Calculated properties

ωB97M-V//r2SCAN+rVV10 gives the reaction O-H* + Si(nPr)Cl3 → O-Si(nPr)Cl2* + HCl (Si(nPr)Cl3 = trichloro(propyl)silane) on amorphous SiO<sub>2</sub> with a methylated surface, used as a model of SiOCH, having 2.8 Si-CH<sub>3</sub> and 1.4 OH per square nanometer (cell footprint 1.45 nm²) (remark: r2SCAN+rVV10 missed its lab check on barriers; one patch of a glass that a learned potential made; the slab may have a lower form) an activation energy from the adsorbed state of 1.09 eV and an E<sub>TS</sub> − E(separated reactants) of 0.39 eV.
rev-vdW-DF2//r2SCAN+rVV10 predicts that the reaction Si2H6(g) → Si2H5* + H* (dissociative adsorption) at the two atoms of one dimer (bare Si and bare Si) on otherwise Br-terminated Si(001)-(2×1) (cell cross-section 2.36 nm² parallel to the surface) (remark: r2SCAN+rVV10 missed its lab check on barriers) has an activation barrier relative to the adsorbed state of 0.22 eV, a saddle-point energy relative to the separated reactants of -0.35 eV, an activation energy of the reverse reaction of 1.85 eV and an overall activation energy, largest rise from any state to a later one of 0.22 eV.